Computed values

crystal, method, remark, result
"cubic sodium chloride (110) covered by cubic SiGe(110), fit 2", r2SCAN+rVV10 with HSE06 band edges, -, VBO (SiGe relative to NaCl) 4.07 eV; CBO (SiGe relative to NaCl) -1.61 eV
cubic lithium selenide (111) covered by hexagonal silicon nitride (10-10), r2SCAN+rVV10 with HSE06 band edges, -, VBO (Si3N4 relative to Li2Se) 0.388 eV; CBO (Si3N4 relative to Li2Se) 2.50 eV
tetragonal barium titanate (210) covered by orthorhombic calcium metaborate (001), r2SCAN+rVV10 with HSE06 band edges, -, VBO (CaB2O4 relative to BaTiO3) -0.909 eV; CBO (CaB2O4 relative to BaTiO3) 3.03 eV
"Pnma BaI2(100) on Cmce Bi2TeO6(010), fit 2", r2SCAN+rVV10 with HSE06 band edges, -, VBO (BaI2 relative to Bi2TeO6) 1.76 eV; CBO (BaI2 relative to Bi2TeO6) 2.69 eV
"tetragonal silver indium selenide (110) covered by cubic cesium hexachloroplatinate (100), fit 2", r2SCAN+rVV10 with HSE06 band edges, -, VBO (Cs2PtCl6 relative to AgInSe2) -1.59 eV; CBO (Cs2PtCl6 relative to AgInSe2) 0.678 eV
"hexagonal molybdenum disulfide (0001) covered by PbFCl-type NdSF(001), fit 2", r2SCAN+rVV10 with HSE06 band edges, 4f levels left out, VBO (NdSF relative to MoS2) -1.30 eV; CBO (NdSF relative to MoS2) -0.690 eV
"cubic silicon(110) covered by chalcopyrite CaGeN2(110), fit 2", r2SCAN+rVV10 with HSE06 band edges, -, VBO (CaGeN2 relative to Si) -1.10 eV; CBO (CaGeN2 relative to Si) 1.80 eV
cubic zinc telluride (100) covered by orthorhombic YCuS2(100), r2SCAN+rVV10 with HSE06 band edges, -, VBO (YCuS2 relative to ZnTe) -1.25 eV; CBO (YCuS2 relative to ZnTe) -0.629 eV
cubic zinc telluride (110) covered by tetragonal copper gallium telluride (110), r2SCAN+rVV10 with HSE06 band edges, -, VBO (CuGaTe2 relative to ZnTe) 0.416 eV; CBO (CuGaTe2 relative to ZnTe) -0.418 eV
tetragonal krypton difluoride (211) covered by rhombohedral bismuth selenide (0001), r2SCAN+rVV10 with HSE06 band edges, -, VBO (Bi2Se3 relative to KrF2) 3.51 eV; CBO (Bi2Se3 relative to KrF2) -0.912 eV
cubic barium stannate (100) covered by palmierite-type Ba3P2O8(0001), r2SCAN+rVV10 with HSE06 band edges, -, VBO (Ba3P2O8 relative to BaSnO3) -0.253 eV; CBO (Ba3P2O8 relative to BaSnO3) 4.22 eV
orthorhombic silver(III) oxide (010) covered by orthorhombic La3TaO7(100), r2SCAN+rVV10 with HSE06 band edges, -, VBO (La3TaO7 relative to Ag2O3) 0.490 eV; CBO (La3TaO7 relative to Ag2O3) 3.72 eV